Calculated properties

Q: What does SevenNet-l3i5 (machine-learned potential) give for tetragonal MgAu2CoC (P4/mmm) (in the unit cell of MgRh2CoC)?
A: The C44 is 46.44 GPa, the isotropic Poisson ratio (VRH) is 0.410, the longitudinal sound speed in the polycrystalline material is 5.965 km s⁻¹, the isotropic aggregate VS is 2.332 km s⁻¹ and the Debye temperature (elastic) is 337.5 K.

Q: What does SevenNet-0 (machine-learned potential) give for tetragonal Ba2GaAgO4 (P4/mmm) (in the unit cell of Ba2ScAgO4)?
A: The C44 is 19.18 GPa, the isotropic Poisson ratio (VRH) is 0.305, the longitudinal sound speed in the polycrystalline material is 4.193 km s⁻¹, the isotropic aggregate VS is 2.221 km s⁻¹ and the Debye temperature (elastic) is 279.1 K.